With rVV10, we obtain for the neutral Te vacancy (site 1 of 3) in a sheet of PdPtSeTe3 (24-atom cell) (remark: doubtful) a WF of 5.5 eV.